According to DFT-r2SCAN, HP-Bi2O3 has a density of 9.64 g/cc and a cohesive energy of the solid of 3.87 eV per atom. As measured, Bi2O3 (P21/c) has a cohesive energy of 1735.6 kJ/mol (298.15 K, enthalpy of atomisation at 298 K). As measured, Bi2O3 (α (bismite), P21/c) has a density of 9.37 g/cm³ (calculated from unit cell, X-ray density).

At the r²SCAN+rVV10 level, YBiCoS5 (yttrium bismuth cobalt sulfide) in P2_1 shows an average volume per atom of 20 Å³/atom.

According to r²SCAN+rVV10, α-AgCuPO4 has a density of 5.50 g/cc and a cohesive energy of the solid of 4.69 eV per atom.

At the r²SCAN+U+rVV10 level, Cu7MgO8 in P-1 shows a ΔHf of -1.1 eV per atom.

At the r²SCAN+U level, BaTi2O4 in Immm shows a ΔHf of -3.0 eV per atom.

According to DFT-r2SCAN, SrGaS3 in C2/c has a calculated bandgap energy of 2.7 eV.

At the r²SCAN+rVV10 level, wurtzite AlP in P63mc shows a density of 2.35 g/cc, a signed distance to the hull of all other phases (positive above) of -556 meV per atom and a cohesive energy of the solid of 4.37 eV per atom. Measurements on AlP (F-43m) find a cohesive energy of 4.26 eV per atom. Measurements on AlP (cubic, F-43m) find a density of 2.4 g/cm³ (300 K).

At the DFT-r2SCAN level, ScWGe2 (scandium tungsten germanide) in Immm shows a ΔHf of -0.4 eV per atom.

According to DFT-r2SCAN, MoPO4·H2O in C2/c has an energy of the lowest non-altermagnetic order relative to the lowest altermagnetic order of -1.2 meV per magnetic atom.

At the DFT-r2SCAN level, VMo2Cr intermetallic in Pmna shows a density of 8.45 g/cc, a signed distance to the hull of all other phases (positive above) of 329 meV per atom, a cohesive energy of the solid of 4.62 eV per atom and an electronic DOS g(EF) of 0.63 per eV per atom.

According to DFT-r2SCAN, MgVO2 in R-3m has a bulk modulus K of 178 GPa.

At the DFT-r2SCAN level, Hf2SiN4 in P-3m1 shows an average volume per atom of 12 Å³/atom.

At the r²SCAN+U level, Mo3TcO11 in Cm shows a ΔHf of -1.9 eV per atom.

At the DFT-r2SCAN level, Na3Sc2TiSe6 (sodium scandium titanium selenide) in P-3m1 shows a density of 4.20 g/cc, a signed distance to the hull of all other phases (positive above) of 6 meV per atom, a cohesive energy of the solid of 4.28 eV per atom and an electronic DOS g(EF) of 0.11 per eV per atom.

At the PBEsol+DMFT at 600 K with a fixed double counting level, HoRuB2 (holmium ruthenium boride) in Pnma (remark: 4f levels left out) shows a relative DMFT spectral weight of the magnetic ions at the poorer gap edge (taken as 0 for no gap or a gap set by a wide band) of 0.00 %.

According to r²SCAN+rVV10, breithauptite (NiSb) in P63/mmc has a modulus of elasticity in shear of 61.3 GPa and an E-modulus of 159 GPa.

At the DFT-r2SCAN level, Co15Ni2Pd intermetallic in P-62m shows a largest local moment of 1.96 Bohr magnetons, a modulus of the electron spin polarization P(EF) of 67 % and an energy advantage of parallel spin alignment over the best alternative arrangement of 94 meV per magnetic atom.

At the DFT-r2SCAN level, MnTe2 (manganese telluride) in Pnnm shows a largest local moment of 4.35 Bohr magnetons, a μ_0M_s of 0.00 T, a modulus of the electron spin polarization P(EF) of 0.00 % and an energy advantage of parallel spin alignment over the best alternative arrangement of -105 meV per magnetic atom. As measured, MnTe2 (pyrite, Pa-3) has an ordered moment of 5 μB (for Mn).

At the r²SCAN+rVV10 level, NiNb8Si2Te8 in I222 shows a ΔHf of -0.7 eV per atom.

According to DFT-r2SCAN, antiperovskite Rb3AuO has a modulus of elasticity in shear of 10 GPa and an E-modulus of 26 GPa.

According to DFT-r2SCAN, the (001) surface plane of ZrReSi (zirconium rhenium silicide) in Pnma has a specific surface energy of 2.3 J/m².

According to DFT-r2SCAN, Zr5NiPb3 in P63/mcm has a density of 9.64 g/cc, a signed distance to the hull of all other phases (positive above) of -8 meV per atom, a cohesive energy of the solid of 5.02 eV per atom and an electronic DOS g(EF) of 0.82 per eV per atom.

According to DFT-r2SCAN, the (130) surface plane of Sc2Pd3PtGa2 intermetallic in Pmc2_1 has a specific surface energy of 1.5 J/m².

According to DFT-r2SCAN, Ti3Pt5 intermetallic in Amm2 has a ΔHf of -0.9 eV per atom.